First-principles data

Formula & Space group & System & Method & Remark & Result \\
\hline
ScRhAs & P-62m & (10-10) surface, 17.0 Å film & DFT-PBEsol & - & density of electronic states g(E) within roughly 0.2 eV on either side of the Fermi level 0.691 states/eV per atom \\
YSc2Ni3 & P4/mmm, #123 & - & optPBE-vdW & - & density of electronic states g(E) within roughly 0.2 eV on either side of the Fermi level 0.697 states/eV per atom \\
MoVC2 & P-3m1 & (10-10) surface, 7.4 Å film & HLE17 & - & density of electronic states g(E) within roughly 0.2 eV on either side of the Fermi level 0.760 states/eV per atom \\
Zr2TiTe6 & C2/m, #12 & two-dimensional crystal, 2-layer slab & r²SCAN+rVV10 & - & density of electronic states g(E) within roughly 0.2 eV on either side of the Fermi level 0.282 states/eV per atom \\
Nb5S2 & I4/mmm & (110) surface, 11.8 Å film & BLYP & - & density of electronic states g(E) within roughly 0.2 eV on either side of the Fermi level 0.849 states/eV per atom \\
(001)-oriented Ru2CuAl3 surface & Pmma, #51 & 12.6 Å thick & DFT-HSE06 & - & density of electronic states g(E) within roughly 0.2 eV on either side of the Fermi level 0.334 states/eV per atom \\
Y4N3 & R-3m & (11-20) surface, 8.6 Å film & DFT-PBEsol & - & density of electronic states g(E) within roughly 0.2 eV on either side of the Fermi level 0.673 states/eV per atom \\
Ti2Ag5 & I4/mmm, #139 & - & DFT-r2SCAN & - & density of electronic states g(E) within roughly 0.2 eV on either side of the Fermi level 0.350 states/eV per atom \\
AuAgSn2 & P21/m & (010) surface, 6.5 Å film & BEEF-vdW & doubtful & density of electronic states g(E) within roughly 0.2 eV on either side of the Fermi level 0.405 states/eV per atom \\
(11-20)-oriented Y3Sb2S surface & P-3m1, #164 & 12.5 Å thick & r²SCAN+D3(BJ) & - & density of electronic states g(E) within roughly 0.2 eV on either side of the Fermi level 0.329 states/eV per atom \\
(010)-oriented Ti2Nb2CN3 surface & C2/m, #12 & 7.6 Å thick & DFT-HSE06 & - & density of electronic states g(E) within roughly 0.2 eV on either side of the Fermi level 0.244 states/eV per atom \\
(11-20)-oriented RuPt2Au surface & R-3m, #166 & 5.5 Å thick & SOGGA & - & density of electronic states g(E) within roughly 0.2 eV on either side of the Fermi level 1.282 states/eV per atom \\
Y2PdGa & Fm-3m, #225 & - & optB88-vdW & - & density of electronic states g(E) within roughly 0.2 eV on either side of the Fermi level 0.695 states/eV per atom; Fermi-surface average of vF 4.238 10⁵ m/s \\
Sr2TaO4 & I4/mmm, #139 & - & LDA (VWN) & - & density of electronic states g(E) within roughly 0.2 eV on either side of the Fermi level 0.359 states/eV per atom \\
(100)-oriented Ba8La surface & I4/mmm, #139 & 12.6 Å thick & DFT-r2SCAN & - & density of electronic states g(E) within roughly 0.2 eV on either side of the Fermi level 2.022 states/eV per atom \\
(010)-oriented La2Ni2Ga surface & C2/c, #15 & 5.5 Å thick & EV93 & - & density of electronic states g(E) within roughly 0.2 eV on either side of the Fermi level 0.809 states/eV per atom \\
(10-10)-oriented Ca6Pd2Ge surface & P-62m, #189 & 6.7 Å thick & DFT-r2SCAN & - & density of electronic states g(E) within roughly 0.2 eV on either side of the Fermi level 0.874 states/eV per atom \\
Rh2Pt3 & I4/mmm, #139 & - & r²SCAN+SOC & - & density of electronic states g(E) within roughly 0.2 eV on either side of the Fermi level 1.610 states/eV per atom \\
TiCu2 & P6/mmm, #191 & - & r²SCAN+D3(BJ)-ATM & - & density of electronic states g(E) within roughly 0.2 eV on either side of the Fermi level 0.641 states/eV per atom; Fermi-surface average of vF 4.389 10⁵ m/s \\
MgLaAg2 & P63/mmc & (10-10) surface, 8.3 Å film & DFT-PBEsol & - & density of electronic states g(E) within roughly 0.2 eV on either side of the Fermi level 0.800 states/eV per atom \\
LaPdGe2Si & - & thin (100)-oriented layer, ≈11-Å-thick layer with the outermost La substituted by Y, indices in the ordered crystal's lattice basis & vdW-DF2 & - & density of electronic states g(E) within roughly 0.2 eV on either side of the Fermi level 0.350 states/eV per atom \\
MgHf2Ni2 & - & thin (100)-oriented layer, ≈7-Å-thick layer with the outermost Hf substituted by Ti, indices in the ordered crystal's lattice basis & rev-vdW-DF2 & - & density of electronic states g(E) within roughly 0.2 eV on either side of the Fermi level 1.030 states/eV per atom; near-EF spin polarization 4.41 %; highest spin moment of any atom 0.111 μ_B \\
Zr2AlSi2 & Immm & (100) surface, 5.8 Å film & r²SCAN+SOC & - & density of electronic states g(E) within roughly 0.2 eV on either side of the Fermi level 0.697 states/eV per atom \\
Sc5Pd4Au & P4/mmm, #123 & - & DFT-r2SCAN & - & density of electronic states g(E) within roughly 0.2 eV on either side of the Fermi level 0.628 states/eV per atom \\